| Crystal | Space group | System | Method | Remark | Result |
|---|---|---|---|---|---|
| two-atom system of uncharged Ga and Se in free space | - | lowest potential curve found, separated-atom asymptote set to zero | scalar-relativistic PBE0 | not checked against measurements | interaction energy at a separation of 1.2 Å 42.54 eV; interaction energy at a separation of 1.3 Å 26.36 eV; interaction energy at a separation of 1.4 Å 15.67 eV; interaction energy at a separation of 1.5 Å 8.558 eV; interaction energy at a separation of 1.6 Å 3.853 eV; interaction energy at a separation of 1.8 Å -1.133 eV |
| free-standing brookite TiO<sub>2</sub>(001) slab with 6 cation layers | - | top and bottom surfaces each with 7 H<sub>2</sub>O added per 50 Å², Miller indices of the 9.2 × 5.4 × 5.1 Å cell | LDA on r2SCAN+rVV10 geometries | the same calculation in r2SCAN+rVV10 missed its lab check | surface energy γ (mean of both faces, relative to the crystal and free H2O at 0 K) -1.59 J/m²; energy of adsorption on the initially bare film, per H<sub>2</sub>O (negative when energetically favoured) -1.297 eV |
| YPd<sub>2</sub>Ge | Pnma, No. 62 | crystal structure from r²SCAN, lattice constants ordered c < b < a | r²SCAN | - | average carrier speed at the Fermi level 3.64 ×10⁵ m/s |
| LiNi<sub>2</sub>P<sub>2</sub> | I4/mmm, No. 139 | r2SCAN lattice parameters and atomic positions | HSE06 + Boltzmann transport with a constant relaxation time | the same calculation in r2SCAN missed its lab check on Hall coefficients for a constant mean free path; a component's sign depends on the scattering that is assumed | ordinary R<sub>H</sub> (B ∥ a, B → 0, 295 K) -1.28 ×10⁻¹⁰ m³/C; low-field ordinary Hall coefficient R<sub>H</sub> at 295 K for B ∥ c -0.056 ×10⁻¹⁰ m³/C; orientationally averaged weak-field ordinary Hall coefficient at 295 K -0.873 ×10⁻¹⁰ m³/C |
| the gas-phase reaction Hf(CH3O)(MeCp)2(CH3) → Hf(CH3O)(MeCp)(CH3) + MeCp | - | - | PBE0-D3(BJ) | not checked against measurements | Δ<sub>r</sub>H(298 K) 377.4 kJ mol⁻¹; ΔS<sub>rxn</sub> (298 K, 1 bar) 243 J/(mol K) |
| monoclinic HfO<sub>2</sub> | - | (F<sub>O</sub>–H<sub>i</sub>) defect complex, charge 0, on the O site with 3 Hf at 2.04 to 2.14 Å, atom: F with 3 Hf at 2.15 to 2.28 Å and 5 O at 2.52 to 2.64 Å, part of the defect | PBEsol ΔSCF on r2SCAN geometries | such values missed their lab check, which had only other elements | F 1s binding energy minus that of fluorine substituting for oxygen in charge state +1 -0.56 eV |
| the hcp Ru(0001) / C54 TiSi2(001) junction | - | listed from the bottom up, matched at 3:1 surface cells, strained by up to 1%, close-packed rows parallel, with a the shortest axis and c the longest | r²SCAN | this method missed its lab check; an idealized interface | work of adhesion between bottom Ru and top TiSi<sub>2</sub> 5.00 J/m² |
| the gas-phase dissociation ScCl2(OMe)⁺ → ScCl(OMe)⁺ + Cl | - | - | ωB97M-V//ωB97X-D3(BJ) | not checked against measurements | reaction energy for dissociation at 0 K 1.51 eV |